Calculated properties

compound	case	method	remark	isotropic ²⁹Si hyperfine parameter A_iso [MHz]	axial spin-dipolar term b of the ²⁹Si A-tensor (A∥ = a_iso + 2b) [MHz]
Si	point defect Cr(i), charge +1, spin 5/2, about Td symmetry, nucleus: Si with 4 Si at 2.35 to 2.36 Å, 4.53 Å from the atom with the most spin, mean of 12 alike	DFT-HSE06	the isotropic part lacks core polarization	-2.18	-0.20